{"compound": "bare Ru(0001) slab", "system": "surface Ru atom (bonded to 9 Ru, and to N and Ti of the adsorbate; 0.1 Å above the adsorbate-free surface's top heavy atom; one of 2 alike) beside the adsorbed product of the step Ti(NMe2)3* → Ti(NMe2)2* + NMe2* (earlier: Ti(NMe2)4 dissociates at its bond to NMe2), coverage = 0.99/nm2", "method": "r2SCAN on r2SCAN+rVV10 geometries", "remark": "the product may have lower forms", "Q_Bader of Ru (ground state) [e]": 0.11, "atoms-in-molecules (AIM) charge on Ru with the core vacancy present and its charge counted [e]": -0.18}